First-principles data

Fe2LaSi2 (space group I4/mmm), (101)-oriented surface, 15.0 Å slab by DFT-PBE (remark: doubtful) → density of states N(E) averaged over approximately EF ± 0.2 eV 0.944 states/eV per atom
ordered CrP0.5As0.5 (space group Pmn21), (100)-oriented surface, 4.7 Å slab by PW91 (remark: doubtful) → density of states N(E) averaged over approximately EF ± 0.2 eV 0.519 states/eV per atom
C38-type manganese aluminum germanide, (100)-oriented surface, 5.8 Å slab by DFT-PBEsol → density of states N(E) averaged over approximately EF ± 0.2 eV 0.791 states/eV per atom, DOS spin polarization near EF -23.14 %, maximum local spin moment 2.424 μB
Sn5Li2 (space group P4/mbm), (100)-oriented surface, 10.2 Å slab by RPBE → density of states N(E) averaged over approximately EF ± 0.2 eV 0.501 states/eV per atom
PdCo2 (space group P-3m1) by DFT-r2SCAN → density of states N(E) averaged over approximately EF ± 0.2 eV 0.828 states/eV per atom, ⟨vF⟩ 3.804 10⁵ m/s, DOS spin polarization near EF -65.41 %, maximum local spin moment 1.986 μB
hcp copper, (0001)-oriented surface, 4.2 Å slab by DFT-PBE (remark: doubtful) → density of states N(E) averaged over approximately EF ± 0.2 eV 0.355 states/eV per atom
MoNbS4 (space group C2/m), 2D sheet, 2-layer by PBE+D3(BJ) → density of states N(E) averaged over approximately EF ± 0.2 eV 0.516 states/eV per atom
face-centered cubic platinum, (001)-oriented surface, 5.9 Å slab by revPBE → density of states N(E) averaged over approximately EF ± 0.2 eV 1.819 states/eV per atom
titanium monosilicide (space group Cmmm), (010)-oriented surface, 18.8 Å slab by DFT-PBE → density of states N(E) averaged over approximately EF ± 0.2 eV 0.671 states/eV per atom
CuCoAl2 (space group P4/mmm) by DFT (LDA) → density of states N(E) averaged over approximately EF ± 0.2 eV 0.490 states/eV per atom, ⟨vF⟩ 4.383 10⁵ m/s
Ni2ScSi2 (space group I4/mmm), (100)-oriented surface, 5.7 Å slab by DFT-PBE → density of states N(E) averaged over approximately EF ± 0.2 eV 0.740 states/eV per atom
Al3CuPt (space group P3m1), (11-20)-oriented surface, 4.2 Å slab by DFT-PBE → density of states N(E) averaged over approximately EF ± 0.2 eV 0.396 states/eV per atom
SnCu3 (space group Pmmn), (100)-oriented surface, 6.5 Å slab by revPBE → density of states N(E) averaged over approximately EF ± 0.2 eV 0.376 states/eV per atom
nickel trialuminide (space group R-3m) by DFT-PBEsol → density of states N(E) averaged over approximately EF ± 0.2 eV 0.323 states/eV per atom, ⟨vF⟩ 6.667 10⁵ m/s
TiTaC2 (space group R-3m), (10-10) surface, 5.4 Å film by DFT-PBE → density of states N(E) averaged over approximately EF ± 0.2 eV 0.626 states/eV per atom
Mn3Ir, (0001) film, about 8 Å thick by PW91 → density of states N(E) averaged over approximately EF ± 0.2 eV 1.207 states/eV per atom